formula, space group, case, functional, remark, result
SnHg2SiP4, "I-4, No. 82", -, DFT (r2SCAN), -, shear modulus 37 GPa; E 96 GPa
HoCsSiS4, "P212121, No. 19", -, DFT (r2SCAN), -, heat of formation -1.67 eV/atom
Al2SbP, "I-42d, No. 122", Pd_{i}, "r²SCAN, against HSE06's band edges", -, "donor ionization energy ΔED from the conduction band edge 1.54 eV; deepest defect energy level (above the VBM or below the CBM, whichever is closer) 0.27 eV"
AlReSc, "Cmcm, No. 63", -, DFT (r2SCAN), -, average volume per atom 17.1 Å³ per atom
MoTiC2, "R-3m, No. 166", v_{C}^{0}, DFT (r2SCAN), -, M_tot(with vacancy) − M_tot(pristine) 0.00 μ_B
Nb5Ba2O9, "P4/mmm, No. 123", -, "a learned potential, on slabs that it relaxed and DFT didn't", -, "average surface energy of the equilibrium crystal shape from slabs relaxed with a machine-learned potential rather than DFT 1.61 J/m²; relative area of the predominant {hkl} family on the equilibrium crystal shape (ECS), from MLIP-optimized slabs without DFT reoptimization 30 %; flatness of the Wulff construction from slabs optimized with a machine-learned interatomic potential and not with DFT 1.187; Wulff shape elongation (MLIP-relaxed slabs, no DFT relaxation) 1; sphericity of the equilibrium crystal shape from slabs relaxed with a machine-learning potential rather than DFT 0.90"
trirutile Fe2LiF6, "P42nm, No. 102", -, r²SCAN+U, -, crystal density 3.82 g/cc; E_compound − E_competing phases -6 meV per atom
Ca3Al2As4, C2/c, -, r²SCAN+rVV10, -, average volume per atom 23.9 Å³ per atom
Ni3Hf2Si, "P63/mmc, No. 194", "(11-22) face, no spin", DFT (r2SCAN), -, workfunction 4.16 eV
Zr2EuBaO6, "P4/mmm, No. 123", -, hybrid DFT (HSE06), -, heat of formation -3.38 eV/atom
VZr15Ca16O48, "P-1, No. 2", -, r²SCAN0, -, crystal density 4.66 g/cc; E_compound − E_competing phases 7 meV per atom
orthorhombic TiGd2O5, -, (2 1 0) face, r²SCAN+U, with the H2O split, adsorption energy of H2O at a cation site -1.41 eV; E_ads(CO) − E_ads(H2O) on a metal or metalloid ion 1.03 eV
Ti7Zn16GeO32, "C2/m, No. 12", (0 0 1) face, DFT (r2SCAN), -, surface formation energy 1.19 J/m²
Nb3Ga2, P4/mbm, neutral Nb vacancy, DFT (r2SCAN), -, M_tot(with vacancy) − M_tot(pristine) 0.00 μ_B
CoB, Pnma, interstitial N, DFT (r2SCAN), -, binding energy for single-N insertion -3.85 eV; relaxation volume of one N interstitial 11.7 Å³; difference in total cell magnetic moment (with minus without one interstitial N atom) 0.92 μ_B
Ti8BC7, "P4332, No. 212", no spin, DFT (r2SCAN), -, crystal density 4.82 g/cc; atomization energy per atom 6.96 eV/atom; Fermi-level density of states 0.206 per eV per atom